Formula  Symmetry  Case  Method  Remark  Surface energy per unit area [J/m^2]
Pd3S2  No. 155  (11-23)-oriented surface  DFT-r2SCAN  -  0.74
AuBe2  No. 194  (11-20)-oriented surface  DFT-r2SCAN  -  1.56
Au2S  Pn-3m  (110) surface  DFT-r2SCAN  may be polar  0.83
mercury sulfide (HgS)  No. 15  (100)-oriented surface  DFT-r2SCAN  -  0.10
NaW2O4I4Cl  No. 9  (100)-oriented surface  r²SCAN+rVV10  -  0.15
CaSn(BO3)2  No. 148  (10-14)-oriented surface  DFT-r2SCAN  -  0.95
lanthanum monosulfide (LaS)  No. 194  (11-20)-oriented surface  DFT-r2SCAN  -  0.96
AgAl(AsO4)F  No. 52  (010)-oriented surface  r²SCAN+rVV10  -  1.04
Cs2CdTiMo4O16  No. 2  (2-11)-oriented surface  DFT-r2SCAN  -  0.33
LiPtAl2  Fm-3m  (111) surface  DFT-PBEsol  -  1.33
gallium monoxide (GaO)  No. 61  (100)-oriented surface  DFT-r2SCAN  -  1.21
AgMgBeAlTe4  Pc  (110) surface  DFT-r2SCAN  -  0.26